Simulation summary

We ran r2SCAN on r2SCAN+rVV10 geometries on a C atom (bonded to 3 H and O; one of 4 alike) of intact adsorbed Hf(OMe)4 on dried amorphous SiO2 substrate with exposed, strained silicon sites and 1.4 × 10¹⁴ free OH groups per cm² (coverage 0.69 per nm²) (remark: one small patch, and a learned potential made the glass; the surface is metastable, as it has a lower form; at best metastable, as a reacted form is lower) and found that its Bader atomic charge q(C) in the electronic ground state is 0.60 e, its final-state Bader charge of C, including the core-hole charge is -0.53 e, its increase in the adsorbate's Bader electron population with the core hole (an overestimate of the charge transfer) is 0.10 and its spread of the C 1s initial-state shifts across like atoms (highest minus lowest) is 0.50 eV.